First-principles data

the reaction CH3C(C)C* → CH3CC* + C* on Ru(0001) by rev-vdW-DF2 (remark: this method missed its lab check) → activation energy from the adsorbed reactant 0.82 eV